DFT results

We ran ωB97X-D3(BJ) on the gas-phase ligand exchange IrH(CO)4 + AlCl3 → IrCl(CO)4 + AlHCl2 and found that its new Ir–Cl bond length in the first product is 2.38 Å, its Mayer bond order of the new Ir-Cl bond in the first product is 0.70, its Ir Hirshfeld charge (first product) is 0.06 e, its Al–H internuclear separation for the new bond in the second-listed product is 1.56 Å, its Al-H Mayer BO (bond formed, product 2) is 0.96 and its partial atomic charge of aluminum in the second product (Hirshfeld method) is 0.54 e.